Calculated properties

DFT (r2SCAN) gives PbSr2Na2O5 (space group C2, #5) an energy above the convex hull of competing phases of 22 meV/atom.